We ran GGA-PBE on ScInO₃ (P3m1, #156) (remark: doubtful) and found that its m_h* (harmonic average over directions) is 1.086 m_0.

We ran MS2 on AlB₂N₃ (Cm, #8) (biaxial ε_∥ = +1.2%, (001) plane) and found that its m_h* (harmonic average over directions) is 1.079 m_0.

When Pb₄Sb₂S₅Te₂ (R3̄m, #166) ([11̄00] axis strained uniaxially by -1.6%) is calculated with r²SCAN, the m_h* (harmonic average over directions) is 0.139 m_0.

When strontium titanium trioxide (SrTiO₃) (Amm2, #38) is calculated with GGA-PBEsol (remark: doubtful), the m_h* (harmonic average over directions) is 1.118 m_0.

When SnTiSr₂O₆ (P4/mmm, #123) is calculated with GGA-PBEsol (remark: doubtful), the m_h* (harmonic average over directions) is 1.084 m_0.

When PbZrO3 (Amm2) is calculated with LAK, the m_h* (harmonic average over directions) is 0.652 m_0.

We ran LDA on ZnMgNa₂As₂ (P4̄m2, #115) and found that its m_h* (harmonic average over directions) is 0.162 m_0, its arithmetic mean of the Voigt and Reuss shear moduli is 25.22 GPa, its polycrystalline Young's modulus (Hill) is 63.24 GPa, its elastic stiffness constant C11 is 97.47 GPa and its elastic stiffness constant C12 is 12.51 GPa.

When LiZnP (F-43m) (+1.5% uniaxial strain along [110]) is calculated with WC, the m_h* (harmonic average over directions) is 0.219 m_0.

We ran revPBE on a freestanding sheet of stannous selenide (SnSe) (both in-plane lattice constants changed by +1%) and found that its m_h* (harmonic average over directions) is 0.285 m_0, its E_strained − E_unstrained is 1.086 meV per atom and its average in-plane stress σ_2D (+ tensile, − compressive) is 0.364 N/m.

When Sc₂CdO₄ (Fd3̄m, #227) is calculated with r²SCAN (remark: doubtful), the m_h* (harmonic average over directions) is 0.943 m_0.

We ran GGA-PBE on Pb₂Cs₂Cl₃I₃ (Pmm2, #25) (at a pressure of 1.5 GPa) and found that its m_h* (harmonic average over directions) is 0.238 m_0.

When PtSnS₄ (P3̄m1, #164) (biaxial ε_∥ = +1.5%, (0001) plane) is calculated with PBE+D3(BJ), the m_h* (harmonic average over directions) is 1.034 m_0, the E_strained − E_unstrained is 4.722 meV per atom and the avg. in-plane stress (+ = tension) is 2.534 GPa.

When ordered Ge₀.₂₅Si₀.₇₅O₂ (P3, #143) is calculated with PBE+D3(BJ), the m_h* (harmonic average over directions) is 1.924 m_0.

We ran GGA-PBE on α-anhydrous cadmium sulfate (biaxial ε_∥ = +2%, (100) plane) (remark: doubtful) and found that its m_h* (harmonic average over directions) is 9.033 m_0.

We ran GGA-PBE on a freestanding sheet of lead monoselenide (PbSe) and found that its m_h* (harmonic average over directions) is 0.132 m_0.

We ran r²SCAN on YScN₂ (P2/m, #10) and found that its m_h* (harmonic average over directions) is 0.364 m_0.

We ran LAK on VCdAgO₄ (Pnma, #62) (remark: doubtful) and found that its m_h* (harmonic average over directions) is 2.974 m_0.

We ran r²SCAN on Al₃Ga₄Sb₇ (R3m, #160) and found that its m_h* (harmonic average over directions) is 0.111 m_0.

When BST 50/50 (BaSrTi₂O₆) (P4/mmm, #123) ([100] axis strained uniaxially by +1.2%) is calculated with RPBE (remark: doubtful), the m_h* (harmonic average over directions) is 1.230 m_0.

We ran mBJ on sodium metagermanate (Na₂GeO₃) (Cmc2₁, #36) (at a pressure of 15 GPa) (remark: doubtful) and found that its m_h* (harmonic average over directions) is 4.445 m_0.

We ran WC on Hf₂MgO₅ (Cmcm, #63) (remark: doubtful) and found that its m_h* (harmonic average over directions) is 1.006 m_0.

We ran r2SCAN+D3(BJ) on PtSnS₂Se₂ (Pm, #6) and found that its m_h* (harmonic average over directions) is 0.547 m_0.

When BaPbTi2O6 (Pmm2) (on the lattice of BaPbZr2O6) is calculated with PBEsol+U (remark: doubtful), the m_h* (harmonic average over directions) is 1.308 m_0.

When La3Ti2N3O4 (I-4m2) (at 8 GPa) is calculated with GGA-PBEsol, the m_h* (harmonic average over directions) is 0.557 m_0.

When zinc-blende boron antimonide is calculated with GGA-PBE, the m_h* (harmonic average over directions) is 0.203 m_0.

We ran r²SCAN on TiCdCu₂Se₄ (I4̄2m, #121) (remark: doubtful) and found that its m_h* (harmonic average over directions) is 0.710 m_0.

When ordered In₀.₇₅Al₀.₂₅P (P4̄3m, #215) (biaxial ε_∥ = +2.4%, (001) plane) is calculated with WC, the m_h* (harmonic average over directions) is 0.201 m_0, the E_strained − E_unstrained is 7.528 meV per atom and the avg. in-plane stress (+ = tension) is 2.161 GPa.

When Al3InN4 (Cm) (-0.75% uniaxial strain along [010]) is calculated with r²SCAN (remark: doubtful), the m_h* (harmonic average over directions) is 0.857 m_0.

We ran GGA-PBEsol on ordered Ga₀.₇₅Al₀.₂₅N (P3m1, #156) (biaxial ε_∥ = +0.5%, (101̄0) plane) and found that its m_h* (harmonic average over directions) is 0.523 m_0, its E_strained − E_unstrained is 0.659 meV per atom and its avg. in-plane stress (+ = tension) is 1.928 GPa.

When InGaAl2Sb4 (P1) (P1 order with 58% unlike pairs) is calculated with revTPSS, the m_h* (harmonic average over directions) is 0.087 m_0.

When LiSb3O8 (P21/c) (at 3 GPa) is calculated with GGA-PBEsol, the m_h* (harmonic average over directions) is 1.523 m_0.

We ran r²SCAN on Sr3VO4 (Pm-3m) and found that its m_h* (harmonic average over directions) is 3.851 m_0 and its largest local magnetic moment (spin contribution) is 2.493 μ_B.